Computed values

Interstitial H (charge -1; 2.1 Å into the 4H-SiC from the interface at the C face (000-1) of 4H-SiC; nearest its centre are H at 0.0 Å, C at 1.1 Å and C at 1.9 Å) in a stack of nitrided SiO2 on the polar faces of 4H-SiC was studied in PBEsol on HSE06 geometries (remark: atoms' shifts narrowly missed their lab check; one small model of the interface), where its initial-state shift in the 1s binding energy of one carbon atom caused by the defect centered 1.1 Å away equals -2.80 eV, its initial-state shift in the 1s binding energy of one carbon atom caused by the defect centered 1.9 Å away equals -1.65 eV, its initial-state shift in the 2p binding energy of one silicon atom caused by the defect centered 2.1 Å away equals -0.26 eV, its defect-induced ΔE$_B$(Si 2p) (initial state, one atom 2.2 Å from the defect center, lower of 2 distinct values there) equals -0.57 eV, its initial-state contribution to the defect-induced Si 2p binding-energy shift ΔE$_B$ of an individual atom 2.2 Å from the defect center (algebraically higher of 2 distinct shifts at that distance) equals -0.42 eV and its defect-induced ΔE$_B$(C 1s) (initial state, one atom 2.4 Å from the defect center, lower of 2 distinct values there) equals -0.69 eV.